Computed values

transition-state theory on PBE0-D3(BJ) predicts that the gas-phase reaction TeI2 + H2O → TeI(OH) + HI (remark: not checked against measurements; the barrier from the reactants' complex may be much higher) has a log10(k_obs/s⁻¹) under pseudo-first-order conditions, 100 Pa co-reactant, 200 °C of -12.4, a log10(k_obs/s⁻¹) under pseudo-first-order conditions, 100 Pa co-reactant, 300 °C of -9.8 and a log10(k_obs/s⁻¹) under pseudo-first-order conditions, 100 Pa co-reactant, 400 °C of -8.0.

r2SCAN with HSE06 band edges predicts that Na on C's site in 4H-SiC [P63mc] (on the 2b site with 4 Si neighbours at a mean 1.88 Å, in the growth that favours it most, with chemical potentials relative to the elements of -0.14 eV for Na and -0.59 eV for C) (remark: not converged with the cell's size; not checked against measurements) has a formation energy at the VBM for charge state +2 of 5.38 eV, a formation energy at the VBM for charge state -1 of 11.87 eV and a formation energy at the VBM for charge state -2 of 15.30 eV.

r2SCAN+rVV10 gives wurtzite-phase Al0.67Sc0.33N in which phosphorus occupies 2.08% of the anion positions (stress-free, one quasi-random Al32Sc16PN47 cell, single domain) (remark: not checked against measurements) an elastic stiffness C11 of 307 GPa, an elastic stiffness C12 of 151 GPa, an elastic stiffness C13 of 128 GPa, an elastic stiffness C33 of 214 GPa and an elastic stiffness C44 of 100 GPa.

LAK on r2SCAN geometries gives an In atom (bonded to 6 O at 2.12 to 2.56 Å) in amorphous In-Ga-Zn oxide (In:Ga:Zn = 3:2:1) (defect-free, quenched sample 1) (remark: such values missed their lab check, which had only other elements; a learned potential made the glass; the sign means little, as η is near 1) a ¹¹⁵In C_Q of 145 MHz.

HSE06 ΔSCF on r2SCAN+rVV10 geometries predicts that a surface Hf atom (bonded to 6 O, and to N of the adsorbate; 1.0 Å below the adsorbate-free surface's top heavy atom) beside the adsorbed product of the step O-H* + Sn(NMe2)4 → O-Sn(NMe2)3* + HNMe2 on hydroxylated monoclinic HfO2 (001) facet with 7.6 μ-OH groups per nm² (coverage 0.95 per nm²) (remark: its lab check passed, but had no case like this; its calibration, in a metal, may not carry over; the product may have lower forms; less sure for a transition metal in a compound) has a Hf 4f7/2 core ionization energy (relative to the vacuum level of the surface with no adsorbate, calibrated using one experimental peak) of 21.35 eV.

r2SCAN+rVV10 predicts that the reaction Mg* + 2 Cl* + 2 THF(g) → Mg vacancy + MgCl2(THF)2(g) at a top Mg atom (originally bonded to 5 Cl) on MgCl2(10-14) (1.56 nm² cell) (remark: not checked against measurements) has a total reaction energy per atom removed of 0.88 eV.

RPBE gives O2 on p(2×2)-O/Ir(111), 0.25 ML O in fcc hollows (coverage 0.98 per nm², intact) a min. d(O–Ir), adsorbate O to surface Ir of 2.01 Å.

transition-state theory on r2SCAN+rVV10 gives the reaction O-H* + HfI4 → O-HfI3* + HI on amorphous Al2O3 with 7.2×10¹⁴ OH/cm² (1.11 nm² cell, gas at 10 Pa) (remark: not checked against measurements; one patch of a glass that a learned potential made; other bonds change too; the slab has a lower form) a kB T² d ln k_des/dT for the gaseous product at 250 °C of 0.40 eV, a log10 of the pre-exponential factor for product desorption in s⁻¹ at 250 °C of 15.1 and a log10 of the first-order rate constant for desorption of the gaseous product in s⁻¹ at 250 °C of 11.2.

DFT-LDA predicts that rutile TiO2 with 2 Y for Ti and 1 O vacancy in 12 formula units (lowest arrangement found, stress-free, space group P1, the ideal rutile cell's axes a ≤ b) (remark: not checked against measurements; the rutile cell can't hold a distortion that may lower it) has a cell parameter a of 4.616 Å, a b-axis length of 4.630 Å, a unit cell parameter c of 3.054 Å, a volume per f.u. of 32.56 Å³ and a maximum lattice angle deviation from 90° of 4.0 degrees.

ωB97M-V/SMD//B3LYP-D4 gives the aqueous cleavage of the Si-O bond of SiF3-OAs(OH)2 (a cluster model of arsenic-doped oxide) by water (3 further explicit waters, in pure water, associative path) (remark: this method missed its lab check; in ωB97M-V/SMD it lies below a neighboring minimum, so is no barrier from that side) a Gibbs free energy change from the isolated reactants to the second transition state (hydrogen transfer) at 25 °C of 13.8 kJ/mol and a free energy of the H-transfer transition state TS3 relative to the isolated reactants at 25 °C of 19.0 kJ/mol.

ωB97M-V//ωB97X-D3(BJ) gives the gas-phase dissociation NsBu2⁻ → CH3CHNCH(CH3)CH2CH3 + C2H5⁻ (parent molecule: di-sec-butylaminyl radical) (remark: not checked against measurements) an energy of dissociation at 0 K of 1.83 eV.

HSE06 on r2SCAN geometries gives an O atom (bonded to 4 In at 2.14 to 2.24 Å) in In2O3 in the amorphous state (defect-free, quenched sample 1) (remark: such values missed their lab check; a learned potential made the glass) a ¹⁷O QCC (C_Q) of -1.82 MHz.

transition-state theory on ωB97M-V//PBE0-D3(BJ) with Lindemann falloff gives the gas-phase reaction Si2Cl6 → SiCl4 + SiCl2 (remark: this method missed its lab check on main-group rates) a log10 of the first-order rate constant in s⁻¹ at 300 °C under 100 Pa of N2 of -3.5.

optB88-vdW//rev-vdW-DF2 gives the reaction CO* → C* + O* on Al-terminated θ-CuAl2(001) precovered with 10.9 O per nm² (1.46 nm² cell) (remark: the same calculation in rev-vdW-DF2 missed its lab check on clean surfaces' barriers; the layer has a lower arrangement that the search missed; the saddle has no imaginary mode on a rigid slab; the surface itself rearranges; the layer rearranges into a higher form than its reference, and a lower one may exist; may include a further rebuilding of the surface; any barrier to entering the layer is left out; the saddle is mainly another motion than the bond's breaking) an apparent activation barrier, referenced to the gas-phase reactant of -0.56 eV.

PBE0-D3(BJ)//ωB97X-D3(BJ) gives the gas-phase dissociation RuMe → Ru + CH3 (remark: not checked against measurements; an atom's spin-orbit lowering may be too small) a BDE at 0 K of 2.23 eV.

DFT (r2SCAN) predicts that C migration by the interstitial mechanism in TaN [P-6m2] (at rest C takes a site of N and pushes that atom out) (remark: not checked against measurements; a lower path may have been missed) has a migration barrier for 3D diffusion without ZPE correction of 3.20 eV and an activation barrier for 3D migration including zero-point vibrational energy of 3.12 eV.

RPBE gives Ru adatom (single) on Ru(0001), top layer Ru_3Mo in composition (remark: not checked against measurements; the added element's arrangement is assumed) an Ea for hopping along the fast-diffusion direction of 0.610 eV.

DFT (r2SCAN) predicts that o-HfO2:Ce (Pca2₁, 6.25% of cations) with the dopants filling successive neighbouring cation planes stacked along [010] (stress-free, Hf30Ce2O64 cell, single domain, axis 1 the long one and 3 along the polarization as counted from fluorite) (remark: not checked against measurements) has an elastic stiffness C11 of 372 GPa, an elastic stiffness C22 of 405 GPa, an elastic stiffness C33 of 396 GPa, an elastic stiffness C23 of 133 GPa, an elastic stiffness C13 of 110 GPa and an elastic stiffness C12 of 146 GPa.

PBE0-D3(BJ)//ωB97X-D3(BJ) predicts that the gas-phase ion-pair formation e⁻ + HfCpMe3 → HfCpMe2⁺ + CH3⁻ + e⁻ (remark: not checked against measurements) has a thermodynamic threshold (T = 0 K) of 9.25 eV.

rev-vdW-DF2//r2SCAN+rVV10 gives the reaction Si (adatom) + In (top layer) → Si (top layer) + In (adatom) (an adatom's exchange into the top layer) on unpassivated clean InN(10-10) surface (1.61 nm² cell) (remark: not checked against measurements; a carrier lies partly on the slab's underside) a ΔrE of -2.95 eV.

r2SCAN-D4//ωB97X-D3(BJ) predicts that dissociative electron attachment to gas-phase MoS2 yielding MoS⁻ + S (remark: not checked against measurements) has a thermodynamic threshold (T = 0 K) of 3.17 eV.

a collision-limit estimate on CCSD(T)//PBE0-D3(BJ) gives the gas-phase reaction SnCl3(OSiH3) → SnCl2(OSiH3) + Cl (remark: not checked against measurements) an upper limit of log10 k∞ (k∞ in s⁻¹) at 200 °C of -21.5, an upper limit of log10 k∞ (k∞ in s⁻¹) at 300 °C of -14.7 and an upper limit of log10 k∞ (k∞ in s⁻¹) at 400 °C of -10.0.

PBE0-D3(BJ) gives the gas-phase reaction Mo(NtBu)2Et2 → Mo(NtBu)2Et + Et an initial-state Mo-C bond length for the ligand that is lost of 2.124 Å, a total Wiberg-Mayer bond index to the leaving ligand of 0.80, a relaxed force constant of the breaking bond of 201 N/m, a q_Bader(leaving ligand) in the reactant of -0.37 e and an electronic bond dissociation energy without fragment relaxation of 316 kJ/mol.

RPBE ΔSCF on r2SCAN+rVV10 geometries predicts that an S atom (in CH3S; bonded to C, and to 2 Si of the surface) of reacted MeSH (split into CH3S (on Si) and H (on Si)) on bare, unpassivated NiSi(010) (space group No. 62, Pnma setting, b shortest) (coverage 0.89 per nm²) (remark: not checked against measurements; the thin slab distorts; the surface is metastable, as it has a lower form; other products may be lower) has a core-level S 2p3/2 binding-energy shift (relative to S bonded to H and C in gaseous MeSH, after adding the adsorbate-free surface's work function) of -2.06 eV.

hybrid DFT (HSE06) gives Co incorporated on the Ga sublattice in beta-gallium oxide (in its lowest form at each charge) (remark: the supercell may bias an open shell's anisotropy; not checked against measurements) a strain derivative of the defect formation energy, dE_f/dε, for biaxial tension in the (001) plane, q = -1, EF at the VBM of -70 meV/% and a slope of defect formation energy vs. tensile strain, uniaxial stress along [100], charge -1, Fermi level at the valence band edge of -14 meV/%.

B2GP-PLYP-D3(BJ)//ωB97X-D3(BJ) predicts that the gas-phase dissociative ionization e⁻ + SeH(OtBu) → Se(OtBu) + H⁺ + 2 e⁻ (remark: not checked against measurements) has a thermodynamic threshold (T = 0 K) of 16.40 eV.

DD-RSH-CAM gives C incorporated on the N sublattice in α-silicon nitride (on the 2a site with 3 Si neighbours at a mean 1.73 Å) (remark: this method missed its lab check on levels) an emission FWHM at 300 K for electron capture in charge state 0 of 0.71 eV.

PBE0-D3(BJ) predicts that the gas-phase reaction Mo(NEtMe)4 → MoH(NEtMe)3 + MeN=CHMe has an absolute wavenumber of the transition state's imaginary normal mode of 606 1/cm, a breaking C-H bond length in the transition state of 1.678 Å, a breaking Mo-N bond length in the transition state of 1.961 Å and a forming Mo-H bond length in the transition state of 1.719 Å.

r2SCAN+rVV10 gives the reaction C3H9OSi* + H2 → C3H10OSi + H* at a full inhibitor layer of (dimethylamino)trimethylsilane (bound by SiMe3(NMe2) + H* → SiC3H9* + C2H7N; 2.7 per nm²) on native oxide of molybdenum, modeled as amorphous MoO3 with 4.1 OH per nm² (1.46 nm² cell) (remark: one patch of a glass that a learned potential made) a Bader charge of the reacting O atom at the transition state of -1.44 e.

RPBE + Boltzmann transport with electron-phonon scattering gives MgHg [Pm-3m] (remark: the same calculation in r2SCAN missed its lab check; may not be converged; the phonons aren't converged) a phonon-limited electrical resistivity at 295 K of 6.80 μΩ cm and an electron mean free path λ at 295 K, from the ρλ product and the phonon-limited resistivity of 11.4 nm.

rev-vdW-DF2//r2SCAN+rVV10 predicts that the reaction Zr(NMe2)3* + F* + HNMe2(g) → Zr(NMe2)4* + HF(g) at a top Zr atom (originally bonded to already come out onto the surface, 6.4 Å from its site, and has 6 F) on fluorinated m-ZrO2(-111) with 18.0 F/nm² (in a rebuilt form of the surface, 1.33 nm² cell) (remark: not checked against measurements; a state may be metastable; includes a rearrangement of the surface; the surface has many rebuilt forms, and lower ones may exist; the surface is metastable, as it has a lower form) has a ΔE_rxn for the ligand-uptake step of 0.87 eV.

RPBE + Boltzmann transport predicts that Al6Re [Cmcm] (remark: the same calculation in r2SCAN missed its lab check) has a ρa(373 K), phonon-limited of 122 μΩ cm, a phonon-limited electrical resistivity along b at 373 K of 55.5 μΩ cm, a ρph along the c axis at 373 K of 58.9 μΩ cm and a phonon-limited electrical resistivity at 373 K, averaged over directions of 69.4 μΩ cm.